Calculated properties

C$_{12}$H$_{17}$N$_{3}$O$_{7}$ [#2] by r2SCAN+rVV10 -> minimum H–O interatomic distance 0.97 angstrom, minimum H–N interatomic distance 1.01 angstrom, minimum C–H interatomic distance 1.08 angstrom, minimum C–O interatomic distance 1.22 angstrom, minimum C–N interatomic distance 1.29 angstrom, shortest C–C distance 1.38 angstrom